DFT results

Task: estimate the r2SCAN+rVV10 result for (NH4)2S5 (space group #14).
Answer: electrons per atom (filled shells, N 2p) 4.2, band centre from the valence band top (filled shells, N 2p) -9.14 eV, electrons per atom (filled shells, H 1s) 0.5, band centre from the valence band top (filled shells, H 1s) -9.16 eV, electrons per atom (filled shells, S 3p) 4.2 and band centre from the valence band top (filled shells, S 3p) -3.06 eV

Task: estimate the r²SCAN result for ScTiAg (space group #63).
Answer: permittivity at 633 nm (ε1) -2.8 and permittivity at 633 nm (ε2) 18